rev-vdW-DF2 gives Pd6P (space group P21/c, #14) (remark: not checked against measurements; counts from a falsely ferromagnetic state of an element) a harmonic enthalpy of formation at 298 K (from solid Pd and black phosphorus) of -0.299 eV/atom.
r²SCAN+rVV10//rev-vdW-DF2 predicts that nickel carbide (Ni3C) (space group R-3c, #167) (remark: not checked against measurements) has a harmonic enthalpy of formation at 298 K of 0.059 eV/atom.
r²SCAN+rVV10//rev-vdW-DF2 gives Nb2F5 (space group Im-3m, #229) (remark: not checked against measurements; has imaginary modes; open d shells are described poorly without a U) a harmonic enthalpy of formation at 298 K (from solid Nb and F2 gas at 1 bar) of -3.034 eV/atom.
optB88-vdW//rev-vdW-DF2 predicts that cobalt monoxide (CoO) (space group R3m, #160) (remark: not checked against measurements; has imaginary modes; open d shells are described poorly without a U) has a harmonic enthalpy of formation at 298 K (from solid Co and O2 gas at 1 bar) of -0.901 eV/atom.
r²SCAN+rVV10//rev-vdW-DF2 gives hafnium diphosphide (HfP2) (space group Pnma, #62) (remark: not checked against measurements) a harmonic enthalpy of formation at 298 K (from solid Hf and black phosphorus) of -1.045 eV/atom.
r²SCAN+rVV10//rev-vdW-DF2 gives sigma-phase Nb2Al a harmonic enthalpy of formation at 298 K of -0.343 eV/atom.
optB88-vdW//rev-vdW-DF2 gives Ni2H (space group P-3m1, #164) (remark: not checked against measurements) a harmonic enthalpy of formation at 298 K (from solid Ni and H2 gas at 1 bar) of 0.019 eV/atom.
r²SCAN+rVV10//rev-vdW-DF2 predicts that TiP-type HfP (space group P63/mmc) (remark: not checked against measurements) has a harmonic enthalpy of formation at 298 K (from solid Hf and black phosphorus) of -1.456 eV/atom.
rev-vdW-DF2 gives tantalum pentaiodide (TaI5) (space group Pnma, #62) (remark: not checked against measurements) a harmonic enthalpy of formation at 298 K (from solid Ta and I2 gas at 1 bar) of -0.761 eV/atom.
rev-vdW-DF2 predicts that beta-triniobium octabromide (remark: not checked against measurements; open d shells are described poorly without a U) has a harmonic enthalpy of formation at 298 K (from solid Nb and Br2 gas at 1 bar) of -1.175 eV/atom.
optB88-vdW//rev-vdW-DF2 predicts that Ti3Si (space group P42/n, #86) has a harmonic enthalpy of formation at 298 K of -0.460 eV/atom.
r²SCAN+rVV10//rev-vdW-DF2 gives hafnium(IV) iodide (HfI4) (space group C2/c, #15) (remark: not checked against measurements; has imaginary modes) a harmonic enthalpy of formation at 298 K (from solid Hf and I2 gas at 1 bar) of -1.329 eV/atom.
RPBE//rev-vdW-DF2 gives khatyrkite (copper dialuminide) a harmonic enthalpy of formation at 298 K of -0.155 eV/atom.
r²SCAN+rVV10//rev-vdW-DF2 predicts that Hf3Si2 (space group P4/mbm) has a harmonic enthalpy of formation at 298 K of -0.866 eV/atom.
optB88-vdW//rev-vdW-DF2 predicts that Hf2Al (space group I4/mcm, #140) has a harmonic enthalpy of formation at 298 K of -0.256 eV/atom.
RPBE//rev-vdW-DF2 predicts that MgCu2-type ScAl2 has a harmonic enthalpy of formation at 298 K of -0.476 eV/atom.
r²SCAN+rVV10//rev-vdW-DF2 predicts that D022 Al3Ta (space group I4/mmm) has a harmonic enthalpy of formation at 298 K of -0.363 eV/atom.
RPBE//rev-vdW-DF2 gives niobium phosphide (NbP) (space group I41md, #109) (remark: not checked against measurements) a harmonic enthalpy of formation at 298 K (from solid Nb and black phosphorus) of -1.011 eV/atom.
optB88-vdW//rev-vdW-DF2 predicts that epsilon-ZrH2 (space group I4/mmm) (remark: not checked against measurements) has a harmonic enthalpy of formation at 298 K (from solid Zr and H2 gas at 1 bar) of -0.578 eV/atom.
RPBE//rev-vdW-DF2 predicts that γ-zinc dichloride (remark: not checked against measurements; has imaginary modes) has a harmonic enthalpy of formation at 298 K (from solid Zn and Cl2 gas at 1 bar) of -1.098 eV/atom.
r²SCAN+rVV10//rev-vdW-DF2 gives Sc2Al (space group P63/mmc, #194) (remark: counts from a magnetic state of an element, which rev-vdW-DF2 finds nonmagnetic) a harmonic enthalpy of formation at 298 K of -0.391 eV/atom.
RPBE//rev-vdW-DF2 predicts that TaH2 (space group Fm-3m) (remark: not checked against measurements) has a harmonic enthalpy of formation at 298 K (from solid Ta and H2 gas at 1 bar) of 0.036 eV/atom.
optB88-vdW//rev-vdW-DF2 gives ZrCl3 (space group P63/mcm) (remark: not checked against measurements; has imaginary modes; open d shells are described poorly without a U) a harmonic enthalpy of formation at 298 K (from solid Zr and Cl2 gas at 1 bar) of -1.996 eV/atom.
optB88-vdW//rev-vdW-DF2 gives β-brass (CuZn) (space group Pm-3m, #221) (remark: not checked against measurements; has imaginary modes) a harmonic enthalpy of formation at 298 K of -0.080 eV/atom.